Computed values

r²SCAN molecular dynamics run on HfO2, recoiling O atom, monoclinic baddeleyite structure, axes a < b < c, β = 99°, bonded to 3 Hf, 192-atom cell at 0 K, kicked about 3° off [-100], 59° from pointing at a bonded neighbour, on a line that passes 1.0 Å from the Hf atom 3.4 Å ahead (remark: this method missed its lab check in oxides; the pseudopotentials are a few % off in the closest collision; from the kinematics of one head-on collision with a free atom) finished: minimum Xe ion energy to give the threshold recoil (for any lasting damage) = 106 eV, minimum electron energy to give the threshold recoil (for any lasting damage) = 242 keV
r²SCAN molecular dynamics run on hexagonal GaN (space group P63mc), N primary knock-on atom (PKA), wurtzite structure, bonded to 4 Ga, 192-atom cell at 0 K, kicked about 3° off [10-10], 59° from pointing at a bonded neighbour, on a line that passes 0.5 Å from the Ga atom 3.7 Å ahead (remark: not checked against measurements; from the kinematics of one head-on collision with a free atom) finished: minimum Xe ion energy to give the threshold recoil (for any lasting damage) = 56.5 eV, minimum electron energy to give the threshold recoil (for any lasting damage) = 113 keV
r²SCAN molecular dynamics run on cubic AlAs (space group F-43m), Al primary knock-on atom (PKA), bonded to 4 As, 144-atom cell at 0 K, kicked along [-1 1 0.2], 43° from pointing at a bonded neighbour, on a line that passes 0.6 Å from the Al atom 4.0 Å ahead (remark: not checked against measurements; from the kinematics of one head-on collision with a free atom) finished: minimum Xe ion energy to give the threshold recoil (for any lasting damage) = 18.4 eV, minimum electron energy to give the threshold recoil (for any lasting damage) = 115 keV